We ran detailed balance with unit sticking on r²SCAN+rVV10//rev-vdW-DF2 on cyclo[C(CH2CH3)CH2CH2CH2CH] adsorbed on Rh(100) (remark: the same calculation in rev-vdW-DF2 missed its lab check on binding energies) and found that its log10 of the rate constant for desorption in s⁻¹ at 200 °C is -4.0, its log10 of the rate constant for desorption in s⁻¹ at 300 °C is -0.2 and its log10 of the rate constant for desorption in s⁻¹ at 400 °C is 2.5.

When AlHF2 adsorbed on the (10-11) facet of Ni2Al3 with Al as the terminating layer is calculated with detailed balance with unit sticking on rev-vdW-DF2 (remark: this method missed its lab check on binding energies), the log10 of the rate constant for desorption in s⁻¹ at 200 °C is -6.9, the log10 of the rate constant for desorption in s⁻¹ at 300 °C is -2.7 and the log10 of the rate constant for desorption in s⁻¹ at 400 °C is 0.2.

We ran detailed balance with unit sticking on r²SCAN+rVV10//rev-vdW-DF2 on the chd ligand (1,3-cyclohexadiene) bound to the Pt(111) surface (chd: 1,3-cyclohexadiene) (remark: the same calculation in rev-vdW-DF2 missed its lab check on binding energies) and found that its log10 of the rate constant for desorption in s⁻¹ at 200 °C is -11.9, its log10 of the rate constant for desorption in s⁻¹ at 300 °C is -6.6 and its log10 of the rate constant for desorption in s⁻¹ at 400 °C is -2.9.